With r2SCAN broken-symmetry total energies, we obtain for 3C-SiC:NV⁻ (2.3% C-13, 2.1% Si-29) with one back Sn at an applied strain of (−0.7, −0.7, 0)% a ΔEST (singlet minus triplet) of 0.17 eV.
With HSE06, we obtain for ClPbRbSnTe₂ (Pmn2₁) a computed VBM–CBM gap of 1.2 eV.